{"formula": "Cd_Zn substitutional defect at the 180° DW on (21-30) in wz-ZnO", "case": "an IDB* broken by a kink at every 2.5 cells, which steps forward by shifting these kinks along, carrying one defect of charge 0 on every 89 Å² of wall", "xc": "r2SCAN+rVV10", "remark": "not checked against measurements", "defect-to-DW binding energy (positive means attraction) [eV]": 0.040, "magnitude of the defect energy difference between the two domains [eV]": 0.000}